DFT results

Crystal & Symmetry & System & Method & Remark & Result \\
\hline
Ag5Y2Mg & I4/mmm & Zr substituting for Y, 1 in 8 & DFT (PBEsol) & - & energy of substitution 0.89 eV \\
Rh2SrSiGe(110) surface & P4/nmm & 4.2 Å film & hybrid DFT (HSE06) & doubtful & WF 3.53 eV \\
Al2GaPAs2 & C2/m & - & MACE-MPA-0 (machine-learned potential) & - & V/N 17.9 Å3/atom \\
Co3MoTi4 & P4/mmm & - & EAM (force field) & - & Voigt–Reuss–Hill shear modulus 47.73 GPa; Young's modulus (Voigt–Reuss–Hill average) 128.2 GPa; C11 162.6 GPa; C12 122.3 GPa; C13 123.2 GPa; C33 158.7 GPa \\
Co3AlY2 & R-3m & - & DFT (r2SCAN) & - & theoretical band gap Eg 0.00 eV \\
VTi3C3 & Cmcm & neutral Ti self-interstitial, 28-atom cell, from the pure elements & rMS-RPBEl & doubtful: it includes the strain energy of another functional's geometry & formation energy E_f 2.76 eV \\
Pd3BaGe & Imma & Ag substituting for Pd (site 2 of 2), 1 in 18 & DFT (PBEsol) & - & energy of substitution 0.74 eV \\
Bi2ZnSc6 & P-62m & - & DFT (LDA) & - & DOS near EF (about ±0.4 eV) 1.382 states/eV per atom \\